Task: estimate the DFT-PBEsol result for triclinic Ti2Co3NiSiGe3 (No. 1) (under uniaxial strain of +2% in the [100] direction, other dimensions fixed).
Answer: N(E) within ~0.2 eV of EF 0.790 states/eV per atom, total energy per atom referenced to zero strain 4.500 meV/atom and longitudinal stress in uniaxial tension (+) or compression (−) 5.158 GPa

Task: estimate the SCAN+rVV10 result for trigonal Nb2Co (No. 164) (with the lattice vectors of Nb2Ru).
Answer: N(E) within ~0.2 eV of EF 0.774 states/eV per atom, degree of spin polarisation around EF 22.63 % and largest local spin magnetic moment μ_spin 1.685 Bohr magnetons

Q: What does DFT-PBEsol give for orthorhombic Rh3Pt4 (No. 71)?
A: The N(E) within ~0.2 eV of EF is 1.748 states/eV per atom.

Q: What does mBEEF give for tetragonal Hf5N4 (No. 87) (biaxially strained by -2.4% in the (110) plane) (remark: doubtful: the k-mesh, or the interpolation on it, may be too coarse)?
A: The N(E) within ~0.2 eV of EF is 0.437 states/eV per atom.

Q: What does MS-B86bl give for trigonal Ru2AgCu5 (No. 156)?
A: The N(E) within ~0.2 eV of EF is 0.762 states/eV per atom.

Q: What does DFT-r2SCAN give for hexagonal Y3Zn2In3 (No. 189)?
A: The N(E) within ~0.2 eV of EF is 0.525 states/eV per atom.

Task: estimate the DFT-HSE06 result for orthorhombic BaNiPb2 (No. 63).
Answer: N(E) within ~0.2 eV of EF 0.505 states/eV per atom, Voigt–Reuss–Hill shear modulus 23.86 GPa, E_VRH 61.59 GPa, Poisson's ratio (Voigt–Reuss–Hill average) 0.290, longitudinal sound speed in the polycrystalline material 2.995 km s⁻¹ and transverse acoustic velocity vT in polycrystalline form 1.628 km s⁻¹

Task: estimate the rev-vdW-DF2 result for 1T-titanium(IV) sulfide (-2% strain applied along the [0001] axis).
Answer: N(E) within ~0.2 eV of EF 0.188 states/eV per atom, Fermi-surface average of vF 2.957 10⁵ m/s, total energy per atom referenced to zero strain 1.415 meV/atom and longitudinal stress in uniaxial tension (+) or compression (−) -1.025 GPa